{"compound": "Ru2PtGa4", "space_group": "I4/mmm", "method": "r2SCAN", "energy of formation [eV per atom]": -0.41}
{"compound": "Ba2SnGeSe5", "space_group": "Cmc21", "method": "r²SCAN+rVV10", "mean Bader basin volume (Ba) [Å³]": 26.8, "mean Bader basin volume (Sn) [Å³]": 23.1, "mean Bader basin volume (Ge) [Å³]": 17.3, "mean Bader basin volume (Se) [Å³]": 34.5}
{"compound": "Y4Ti3GeO14", "space_group": "R-3m", "method": "r2SCAN", "quadrupole coupling size (Ge) [MHz]": 12.2, "highest NQR line (Ge) [MHz]": 2.03}
{"compound": "CsK2Fe3(P2O7)2Cl", "space_group": "P-1", "method": "r²SCAN+U shifted to the HSE06 gap", "refractive index at long wavelengths": 1.64, "electronic permittivity": 2.70, "refractive index at 589 nm": 1.66, "birefringence at long wavelengths": 0.031, "birefringence at 589 nm": 0.035, "Abbe number": 55}
{"compound": "La2RhAuZn", "space_group": "P21/m", "method": "r2SCAN", "unscreened plasma energy of free electrons [eV]": 2.93, "least unscreened plasma energy over polarisations [eV]": 2.34, "lowest plasmon [eV]": 11.72, "plasmonic quality −ε1/ε2 at 633 nm": 0.11, "sunlight absorbed by an opaque piece [%]": 42, "daylight through a 10 nm film [%]": 29}
{"compound": "C17H17ClN2O3", "space_group": "P-1", "method": "r²SCAN+rVV10 shifted to the HSE06 gap", "refractive index at long wavelengths": 1.76, "electronic permittivity": 3.09, "refractive index at 589 nm": 1.80, "birefringence at long wavelengths": 0.251, "birefringence at 589 nm": 0.292, "Abbe number": 21}
{"compound": "In3O3N", "space_group": "R-3m", "method": "r²SCAN shifted to the HSE06 gap", "refractive index at 589 nm (across c)": 2.32, "refractive index at 589 nm (along c)": 2.36}
{"compound": "YbOSe", "space_group": "P4/nmm", "method": "HSE06", "theoretical band gap [eV]": 0.00}
{"compound": "La2Ir3Ge5", "space_group": "Ibam", "method": "r2SCAN", "states at the Fermi level [per eV per atom]": 0.36}
{"compound": "KAgSn2Br6", "space_group": "P1", "method": "r²SCAN+rVV10", "energy above hull [meV/atom]": 52, "cohesive energy [eV/atom]": 2.94, "density [g/cm³]": 4.54, "formation energy with spin-orbit coupling [eV/atom]": -0.942}
{"compound": "Ba5Sb5As2", "space_group": "C2/m", "method": "r²SCAN+rVV10", "mean Bader charge (Ba) [e]": 1.27, "mean Bader charge (Sb) [e]": -0.95, "mean Bader charge (As) [e]": -0.78}
{"compound": "La2ZnSi3", "space_group": "Fmmm", "method": "r2SCAN", "volume [Å³ per atom]": 21.8}
{"compound": "C18H10F2N2O4", "space_group": "P-1", "method": "r²SCAN+rVV10", "shear modulus [GPa]": 5.1, "Young's modulus [GPa]": 13.5, "Poisson ratio": 0.33, "density [g/cm³]": 1.65, "hydrostatic bulk modulus [GPa]": 10.8, "universal anisotropy index": 11}
{"compound": "CaYbI4", "space_group": "P2/m", "method": "r²SCAN+rVV10 shifted to the HSE06 gap", "onset of direct absorption at 1 per μm [eV]": 3.05, "theoretical onset above band gap [eV]": 0.04, "onset of direct absorption at 10 per μm [eV]": 7.00, "direct absorption at 589 nm [per μm]": 0.00, "efficiency of an ideal solar cell 0.5 μm thick by direct absorption [%]": 4.0}
{"compound": "Bi2Cu2ScO4Te2", "space_group": "I4/mmm", "method": "r²SCAN+rVV10", "interband ε2 (3 eV)": 8.4, "interband ε2 (5 eV)": 7.8}
{"compound": "CsGeI3", "space_group": "C2/m", "method": "r²SCAN+rVV10", "mean Bader basin volume (Cs) [Å³]": 42.1, "mean Bader basin volume (Ge) [Å³]": 18.6, "mean Bader basin volume (I) [Å³]": 48.7}